Task: estimate the r2SCAN+rVV10 result for P42/mbc SeO2(100) on Pnma SrCaSn(001).
Answer: interfacial work of separation 2.74 J m⁻², shortest interatomic distance across the interface 2.23 angstrom and interface dipole 3.55 eV

Q: What does r2SCAN+rVV10 give for Bi(0001) on BAs(110) (zinc blende structure) (remark: this method failed its lab check)?
A: The interfacial work of separation is 0.48 J m⁻² and the metal–substrate work of adhesion W_a (not exceeding 2σ_metal) is 0.48 J m⁻².

Task: estimate the r2SCAN+rVV10 result for the cubic ZnSe(110)/tetragonal CuInS₂(110) heterojunction.
Answer: valence band offset of ZnSe with respect to CuInS₂ -0.68 eV

Q: What does r2SCAN+rVV10 give for orthorhombic SrZrO₃(010) covered by C49 HfGe₂(010) (remark: this method failed a lab check: work of separation)?
A: The interfacial work of separation is 1.45 J m⁻².

Task: estimate the r2SCAN+rVV10 with HSE06 band edges result for I4/mmm Ba2SnO4(001) on P-3m1 La2O2S(0001).
Answer: valence band offset of Ba₂SnO₄ with respect to La₂O₂S -0.35 eV and conduction band offset of Ba₂SnO₄ with respect to La₂O₂S -0.01 eV

Task: estimate the r2SCAN meta-GGA result for the 4H-SiC–amorphous Al₀.₅Sn₀.₅O₁.₅N₀.₁₇ interface (remark: a learned potential made the glass).
Answer: insulator mass density ρ 4.796 g cm⁻³

Q: What does HSE06 with spin–orbit coupling give for the Al₀.₃₁₂₅Ga₀.₆₈₇₅As₀.₈₇₅P₀.₁₂₅/Ga₀.₇₅Al₀.₂₅As heterojunction grown on GaAs(110)?
A: The conduction band offset of Ga0.75Al0.25As with respect to Al0.3125Ga0.6875As0.875P0.125 is -0.098 eV, the valence band offset of Al0.3125Ga0.6875As0.875P0.125 with respect to Ga0.75Al0.25As is -0.074 eV, the calculated energy gap of Al₀.₃₁₂₅Ga₀.₆₈₇₅As₀.₈₇₅P₀.₁₂₅ is 1.797 eV and the calculated energy gap of Ga0.75Al0.25As is 1.624 eV.

Q: What does r2SCAN meta-GGA give for C54-TiSi₂(311) contact on Si(111) with B_Si at the interface (incorporated dose: 0.43x10^14 at/cm2) (remark: another sort of site lies lower; a nearly equal site gives another shift; the contact is strongly strained; the reference site may not be converged; an idealized interface; this method failed its lab check)?
A: The energy of segregation from the silicon interior to the interface is -0.54 eV and the interface segregation energy relative to bulk C54-TiSi₂ is -1.62 eV.